[GW (G0W0 from r²SCAN)] Sr2CaPbTe4 [P2/m, No. 10], +0.5% uniaxial strain along [001]: calculated smallest valence-to-conduction band gap at the same k-point = 3.099 eV
[PET-MAD-S 1.6 (machine-learned potential)] ScGaF6 [Fm-3m, No. 225] (remark: without LO-TO splitting): highest optical phonon frequency at Γ = 672 1/cm
[WC] Nb5Bi [Cmmm]: mean atomic volume = 19 Å3/atom
[r²SCAN] Li2MgZn [Fm-3m]: mean atomic volume = 17 Å3/atom
[r²SCAN] CuHg2AlTe4 [Cm]: lowest Γ-point phonon frequency excluding acoustic modes (imaginary reported as negative) = 19.05 1/cm
[r²SCAN] CdZn5SSe5 [Cm], +2.4% shear strain between [001] and [010] (remark: without LO-TO splitting): highest optical phonon frequency at Γ = 307 1/cm
[PET-OMAD-S (machine-learned potential)] infinite-layer CaCuO2, +3% biaxial strain in the (100) plane, other dimensions held: lowest Γ-point phonon frequency excluding acoustic modes (imaginary reported as negative) = 90.10 1/cm
[r²SCAN0] ZrHf2SSe5 [P3m1, No. 156], -1% uniaxial strain along [11-20]: calculated energy band gap = 1.8 eV
[PBEsol+DMFT] CaRhAl5 [P4/mmm, No. 123]: calculated energy band gap = 0.0 eV
[PBEsol] In3Ga3Sb2P4 [Cm, No. 8]: mean atomic volume = 25 Å3/atom
[EAM (force field)] MgPd5 [Cmmm, No. 65], at 4.5 GPa: lowest Γ-point phonon frequency excluding acoustic modes (imaginary reported as negative) = 116.8 1/cm
[evGW0@r²SCAN] AlBP2 [Pmn21]: calculated energy band gap = 1.4 eV
[r²SCAN] Y2CuPt [Fm-3m, No. 225]: ΔHf = -0.8 eV atom⁻¹
[r²SCAN] LaFeF6 [Fm-3m] (remark: doubtful): direction-averaged hole mass mh (harmonic mean) = 1.323 mₑ
[r²SCAN] ScSeH [P-6m2]: direction-averaged hole mass mh (harmonic mean) = 0.144 mₑ
[LDA] Zr2Co [I4/mmm]: lowest Γ-point phonon frequency excluding acoustic modes (imaginary reported as negative) = 137.6 1/cm
[DD-RSH-CAM] BaMg2Sb2 [P-3m1]: calculated energy band gap = 1.3 eV
[EAM (force field)] MoPt2Au2 [P-3m1]: C44 = 25.36 GPa, Poisson's ratio (Voigt–Reuss–Hill average) = 0.418, polycrystalline longitudinal sound velocity = 3.528 km s⁻¹, isotropic aggregate VS = 1.327 km s⁻¹, θD from elastic constants = 177.9 K
[r²SCAN] AlSnGe2C3N [Pm, No. 6]: ΔHf = 0.1 eV atom⁻¹
[r²SCAN] Mn2AlGe [I4mm, No. 107]: average Fermi velocity = 2.093 10⁵ m/s
[HSE06] SrMgNBr [R-3m, No. 166]: calculated energy band gap = 3.1 eV
[mBJ] AgPbTeF [P4/nmm, No. 129]: direction-averaged hole mass mh (harmonic mean) = 0.777 mₑ
[PBEsol] ZnZr2N [R-3m, No. 166]: mean atomic volume = 16 Å3/atom
[r²SCAN] La2RuP [Amm2, No. 38]: ΔHf = -0.9 eV atom⁻¹